When a shorted metal-ferroelectric-metal structure of Pca2_1 Hf₀.₅Zr₀.₅O₂(111) with Ru(0001) as top and bottom electrodes (6 cation planes thick, ordered alloy, at +2% biaxial strain, hcp Ru strained to fit the film, abrupt single-domain model, polarization counted from cubic fluorite) is calculated with LDA on r2SCAN+rVV10 geometries (remark: the same calculation in HSE06 missed its lab check), the Φ_n (P pointing away from the interface) is 1.52 eV, the electron barrier height for polarization directed toward the interface is 1.69 eV, the p-type SBH (polarization away from the interface) is 2.38 eV and the hole Schottky barrier height with polarization pointing toward the interface is 2.22 eV. When a short-circuited thin-film capacitor of (001)-oriented P4mm PbTiO₃ contacted by the SrO planes of two SrRuO₃(001) electrodes (25 cation layers, TiO₂-terminated, cubic perovskite SrRuO₃ strained to match the film, abrupt interfaces, single domain) is calculated with HSE06 band edges on the r2SCAN+rVV10 line-up (remark: this method missed its lab check; sensitive to spin; carriers spilled into the film in r2SCAN+rVV10, so barriers and fields reflect a pinned band edge, not the interface), the Φ_n (P pointing away from the interface) is 2.21 eV, the electron barrier height for polarization directed toward the interface is 0.15 eV, the p-type SBH (polarization away from the interface) is 0.65 eV and the hole Schottky barrier height with polarization pointing toward the interface is 2.70 eV. We ran PBEsol with a finer k-mesh on r2SCAN+rVV10 geometries on a shorted capacitor of wurtzite AlN (0001) between W(110) electrodes (10 cation planes thick, bcc W strained to fit the film, abrupt single-domain model) (remark: the same calculation in HSE06 missed its lab check) and found that its Φ_n (P pointing away from the interface) is 1.72 eV, its electron barrier height for polarization directed toward the interface is 2.47 eV, its p-type SBH (polarization away from the interface) is 2.52 eV and its hole Schottky barrier height with polarization pointing toward the interface is 1.77 eV. We ran PBEsol with a finer k-mesh on r2SCAN+rVV10 geometries on a shorted GaN thin-film capacitor (wurtzite structure, (0001) orientation) with ZrB₂(0001) electrodes terminated by boron (idealized single-domain stack with sharp interfaces, film of 8 cation planes, its in-plane lattice imposed on ZrB₂ (AlB₂ prototype)) (remark: the same calculation in HSE06 missed its lab check; sensitive to the k-mesh; a band edge is near the Fermi level in r2SCAN+rVV10, so carriers may spill into the film; in GaN, electron barriers came out too high and hole barriers too low) and found that its Φ_n (P pointing away from the interface) is -0.02 eV, its electron barrier height for polarization directed toward the interface is 1.27 eV, its p-type SBH (polarization away from the interface) is 1.90 eV and its hole Schottky barrier height with polarization pointing toward the interface is 0.61 eV. We ran LDA on r2SCAN+rVV10 geometries on a shorted capacitor of polar (Pca21) HfO2 (001) between C-ended TaC(111) electrodes (8 cation planes thick, rock-salt TaC strained to fit the film, single domain, polarization counted from cubic fluorite) (remark: the same calculation in HSE06 missed its lab check; an electrode reconstructed; an interface reacted) and found that its Φ_n (P pointing away from the interface) is 2.33 eV, its electron barrier height for polarization directed toward the interface is 2.72 eV, its p-type SBH (polarization away from the interface) is 2.10 eV and its hole Schottky barrier height with polarization pointing toward the interface is 1.71 eV. We ran PBEsol on r2SCAN+rVV10 geometries on the Al(001)/P4mm-KNbO₃(001)/Al(001) junction in short circuit (17 cation planes thick, ending in NbO2, fcc Al strained to fit the film, abrupt single-domain model) (remark: the same calculation in HSE06 missed its lab check; sensitive to the k-mesh; carriers spilled into the film in r2SCAN+rVV10, so barriers and fields reflect a pinned band edge, not the interface) and found that its Φ_n (P pointing away from the interface) is -0.39 eV, its electron barrier height for polarization directed toward the interface is -0.36 eV, its p-type SBH (polarization away from the interface) is 1.94 eV and its hole Schottky barrier height with polarization pointing toward the interface is 1.91 eV. When a shorted metal-ferroelectric-metal structure of Pca2_1 Hf₀.₅Zr₀.₅O₂(001) with W(110) as top and bottom electrodes (8 cation planes thick, ordered alloy, bcc W strained to fit the film, abrupt single-domain model, polarization counted from cubic fluorite, with 1/2 O removed and 1/2 F added for each outermost cation at its top interface, polarized toward the top interface) is calculated with PBEsol with a finer k-mesh on r2SCAN+rVV10 geometries (remark: the same calculation in HSE06 missed its lab check), the Φ_n (P pointing away from the interface) is 1.40 eV, the electron barrier height for polarization directed toward the interface is 1.47 eV, the p-type SBH (polarization away from the interface) is 2.65 eV and the hole Schottky barrier height with polarization pointing toward the interface is 2.58 eV. We ran LDA on r2SCAN+rVV10 geometries on a short-circuited thin-film capacitor of (001)-oriented P4mm BaTiO₃ contacted by the SrO planes of two SrMoO₃(001) electrodes (17 cation layers, TiO₂-terminated, cubic perovskite SrMoO₃ strained to match the film, abrupt interfaces, single domain) (remark: the same calculation in HSE06 missed its lab check; carriers spilled into the film in r2SCAN+rVV10, so barriers and fields reflect a pinned band edge, not the interface) and found that its Φ_n (P pointing away from the interface) is 0.09 eV, its electron barrier height for polarization directed toward the interface is -0.31 eV, its p-type SBH (polarization away from the interface) is 1.67 eV and its hole Schottky barrier height with polarization pointing toward the interface is 2.07 eV. When a zero-bias junction of w-Zn₀.₆₇Mg₀.₃₃O(0001) with Ta-terminated TaN(111) on both sides (t = 8 cation layers, cation-ordered alloy (minority species in zigzag chains), TaN (B1) strained to lattice-match the film, monodomain state) is calculated with r2SCAN+rVV10 (remark: the same calculation in HSE06 missed its lab check; an interface reacted; carriers spilled into the film in r2SCAN+rVV10, so barriers and fields reflect a pinned band edge, not the interface), the Φ_n (P pointing away from the interface) is 0.06 eV, the electron barrier height for polarization directed toward the interface is -0.40 eV, the p-type SBH (polarization away from the interface) is 2.09 eV and the hole Schottky barrier height with polarization pointing toward the interface is 2.55 eV. We ran RPBE on r2SCAN+rVV10 geometries on a shorted metal-ferroelectric-metal structure of Pca2_1 Hf₀.₅Zr₀.₅O₂(001) with Mo(110) as top and bottom electrodes (8 cation planes thick, ordered alloy, bcc Mo strained to fit the film, abrupt single-domain model, polarization counted from cubic fluorite, with 1 O added for each outermost cation at its top interface, polarized toward the top interface) (remark: the same calculation in HSE06 missed its lab check) and found that its Φ_n (P pointing away from the interface) is 1.39 eV, its electron barrier height for polarization directed toward the interface is 1.38 eV, its p-type SBH (polarization away from the interface) is 2.76 eV and its hole Schottky barrier height with polarization pointing toward the interface is 2.77 eV. We ran PBEsol with a finer k-mesh on r2SCAN+rVV10 geometries on a shorted capacitor of wurtzite Al0.67Sc0.33N (0001) between Al(111) electrodes (8 cation planes thick, ordered alloy with zigzag chains of the rarer cation, fcc Al strained to fit the film, abrupt single-domain model, with 1/3 N added for each outermost cation at its top interface, polarized away from the top interface) (remark: the same calculation in HSE06 missed its lab check; an electrode reconstructed) and found that its Φ_n (P pointing away from the interface) is 0.59 eV, its electron barrier height for polarization directed toward the interface is 0.84 eV, its p-type SBH (polarization away from the interface) is 2.29 eV and its hole Schottky barrier height with polarization pointing toward the interface is 2.03 eV. When a short-circuited thin-film capacitor of (001)-oriented P4mm PbTiO₃ contacted by the IrO₂ planes of two SrIrO₃(001) electrodes (17 cation layers, PbO-terminated, cubic perovskite SrIrO₃ strained to match the film, abrupt interfaces, single domain) is calculated with r2SCAN+rVV10 (remark: the same calculation in HSE06 missed its lab check; a band edge is near the Fermi level in r2SCAN+rVV10, so carriers may spill into the film), the Φ_n (P pointing away from the interface) is 1.25 eV, the electron barrier height for polarization directed toward the interface is 0.15 eV, the p-type SBH (polarization away from the interface) is 0.75 eV and the hole Schottky barrier height with polarization pointing toward the interface is 1.85 eV. When a shorted capacitor of polar (Pca21) ZrO2 (001) between B-ended ZrB2(0001) electrodes (8 cation planes thick, AlB2-type ZrB2 strained to fit the film, abrupt single-domain model, polarization counted from cubic fluorite) is calculated with HSE06 band edges on the r2SCAN+rVV10 line-up (remark: this method missed its lab check), the Φ_n (P pointing away from the interface) is 2.11 eV, the electron barrier height for polarization directed toward the interface is 2.25 eV, the p-type SBH (polarization away from the interface) is 3.49 eV and the hole Schottky barrier height with polarization pointing toward the interface is 3.35 eV. When a metal–ferroelectric–metal stack (P4mm KNbO₃ (001) film, RhAl (001) electrodes with Rh termination, short-circuited) (17-cation-layer film, NbO₂ termination, CsCl-structured RhAl strained to the film lattice, abrupt monodomain model) is calculated with HSE06 band edges on the r2SCAN+rVV10 line-up (remark: this method missed its lab check; the electrode is strained by up to 5.6%; sensitive to the k-mesh; carriers spilled into the film in r2SCAN+rVV10, so barriers and fields reflect a pinned band edge, not the interface), the Φ_n (P pointing away from the interface) is 0.14 eV, the electron barrier height for polarization directed toward the interface is -0.23 eV, the p-type SBH (polarization away from the interface) is 2.77 eV and the hole Schottky barrier height with polarization pointing toward the interface is 3.13 eV. We ran spin-polarized r2SCAN+rVV10 on geometries relaxed without spin on a shorted capacitor of wurtzite AlN (0001) between C-ended TiC(111) electrodes (8 cation planes thick, rock-salt TiC strained to fit the film, abrupt single-domain model) (remark: the same calculation in HSE06 missed its lab check) and found that its Φ_n (P pointing away from the interface) is 1.36 eV, its electron barrier height for polarization directed toward the interface is 4.02 eV, its p-type SBH (polarization away from the interface) is 3.64 eV and its hole Schottky barrier height with polarization pointing toward the interface is 0.98 eV. We ran PBEsol on r2SCAN+rVV10 geometries on a shorted capacitor of polar (Pca21) Hf0.5Zr0.5O2 (001) between Ti-ended TiN(111) electrodes (8 cation planes thick, ordered alloy, rock-salt TiN strained to fit the film, abrupt single-domain model, polarization counted from cubic fluorite, with 1 O removed for each outermost cation at its top interface, polarized away from the top interface) (remark: the same calculation in HSE06 missed its lab check; the film became distorted at an interface) and found that its Φ_n (P pointing away from the interface) is 0.91 eV, its electron barrier height for polarization directed toward the interface is 0.43 eV, its p-type SBH (polarization away from the interface) is 3.10 eV and its hole Schottky barrier height with polarization pointing toward the interface is 3.58 eV.